formula & space group & method & ΔHf [eV atom⁻¹] \\
\hline
Hg2K2Br5 & C2/m, #12 & r2SCAN+rVV10 & -1.08 \\
W2InNaO8 & P2/c, #13 & r2SCAN & -2.26 \\